At the TASK level, Al substituting for Hf near the a-HfO2/a-InGaZn4O7 interface (site in the amorphous HfO2 film, 1.0 Å off interface 1, CN = 5 (O)) (remark: one site in one model; shallow levels aren't counted) shows a stable charge state at the VBM of amorphous InGaZn4O7 of 1 e and a defect charge state with the Fermi level at the conduction band edge of amorphous InGaZn4O7 of -1 e.